Computed values

Task: estimate the r²SCAN result for polar o-ZrO2 with 6.25% of the cations replaced by Dy and 1.56% of the O sites left vacant as compensation (stress-free, single Zr30Dy2O63 special quasirandom structure, collective polarization reversal through the nonpolar tetragonal intermediate) (remark: the same calculation in r2SCAN+rVV10 missed its lab check; real films switch at far lower fields).
Answer: intrinsic coercive field from the path's steepest slope (forward) 7.4 MV/cm and intrinsic coercive field from the path's steepest slope (backward) 5.5 MV/cm